When tetragonal Sr2RhPdN (P4/mmm, tetragonal) is calculated with r2SCAN, the heat of formation is -0.60 eV atom⁻¹.
When orthorhombic CrMnPt2 (Pmmm, orthorhombic) is calculated with r2SCAN, the heat of formation is -0.61 eV atom⁻¹.
When orthorhombic HfNi5P4 (Immm, orthorhombic) is calculated with r2SCAN, the heat of formation is -0.66 eV atom⁻¹.
We ran r2SCAN on Ag5As (Cmmm) and found that its heat of formation is 0.06 eV atom⁻¹.